crystal; space group; case; functional; remark; result
CH3-covered Al/Ni-terminated NiAl(110); -; in-plane cell area 0.94 nm²; rev-vdW-DF2; "not checked against measurements; the surface itself rearranges; at best metastable in rev-vdW-DF2; a forced packing, past saturation"; average adsorption energy per adsorbate at a coverage of 12.8 nm⁻² (negative if bound) -1.12 eV
AsH3(ads) on clean Cu(111); -; non-dissociative adsorption, θ = 1.14 nm⁻²; r2SCAN+rVV10; this method missed its lab check; ΔE_ads (negative means binding) -0.74 eV
process HF + Si(OH)3(CH(SiH3)2) → SiF(OH)3 + SiH3(CH2SiH3) in the aqueous phase; -; purely implicit solvation in pure water, undissociated molecules at 1 M; DLPNO-CCSD(T)/CBS//B3LYP-D4 plus ωB97M-V/SMD solvation; "checked against only a few measurements; the continuum hydrates HF too weakly"; G(products) − G(reactants) at 25 °C -127.6 kJ/mol
monoclinic HZO; Pc; W at the Hf position, net magnetization 2 μB (q = 0), 3 μB (q = -1); DD-r2SCAN; -; "ΔQ in the one-dimensional configuration coordinate diagram (0/-1) 4.34 amu^½ Å; largest single-atom relaxation between charge states 0 and -1 0.32 Å"